Computed values

Formula  Space group  Case  Functional  Result
orthorhombic PbMnO4B  Pnma  -  r2SCAN+U  volumetric mass density 6.40 g/cm³; E_hull (compound itself excluded from the hull) -29 meV atom⁻¹
orthorhombic MoTiAgS4  Imma  no spin  r²SCAN  volumetric mass density 4.72 g/cm³; atomisation energy per atom 4.41 eV/atom; density of states at the Fermi level 0.539 per eV per atom